First-principles data

Compound  Case  Theory  Remark  Workfunction [eV]
HfSnTe2Se2  sheet  PBE  doubtful  5.4